Computed values

Task: estimate the HSE06 result for Y substituting for Zr in PbZrO3 (Imma) (1 in 6).
Answer: calculated largest gap near EF 2.870 eV and calculated gap between the highest occupied and lowest unoccupied levels 0.000 eV

Task: estimate the PBEsol result for Sb_Sn in La4Sn3 (I-43d) (1 out of 12).
Answer: substitutional energy -0.89 eV

Q: What does r²SCAN give for neutral V_F in BaPbF6 (barium hexafluoroplumbate) (R-3m) (periodic cell with 24 atoms)?
A: The net μ_spin per cell is 1 μ_B and the largest on-site spin moment is 0.170 μ_B.

Task: estimate the HSE06 result for TaPdZn2(1 1 0) surface (P4/mmm) (thickness t = 10.1 Å).
Answer: vacuum work function 4.45 eV

Q: What does HSE06 give for Mg4In3 (P63/m) (remark: doubtful: it includes the strain energy of another functional's geometry)?
A: The ΔHf is -0.08 eV/atom.

Task: estimate the PBEsol result for CsPbTlCl6 (P312).
Answer: Hill-averaged shear modulus GH 3.56 GPa, Young's modulus E in the Hill approximation 9.76 GPa, second-order elastic constant C11 22.79 GPa, second-order elastic constant C12 16.63 GPa and second-order elastic constant C13 9.54 GPa

Task: estimate the HSE06 result for Cd4SSe2Te(1 0 0) surface (I-42m) (thickness t = 15.3 Å) (remark: doubtful: the cell's symmetry or starting geometry may have kept it from a lower structure).
Answer: ionization potential (IP) 5.02 eV

Task: estimate the r²SCAN result for Ca_Mg in SrMg2Rh2 (I4/mmm) (x_Ca = 25%).
Answer: DOS within ~0.4 eV of EF 0.524 states/eV per atom

Q: What does r2SCAN+SOC give for Cd substituting for Au (14-fold site) in Mg4Au3As (R-3m) (1 in 12)?
A: The DOS within ~0.4 eV of EF is 0.263 states/eV per atom.

Q: What does HSE06 give for Co4Pt3Ni (Immm)?
A: The DOS within ~0.2 eV of EF is 0.366 states/eV per atom, the degree of spin polarisation around EF is -41.36 % and the largest on-site spin moment is 2.301 μ_B.

Task: estimate the PBEsol+D3(BJ) result for CaMg5As4(11-20) surface (P-3m1) (thickness t = 4.3 Å).
Answer: ionization potential (IP) 4.65 eV

Task: estimate the HSE06 result for NbFeGe(1 0 0) surface (Pnma) (thickness t = 12.5 Å).
Answer: vacuum work function 4.93 eV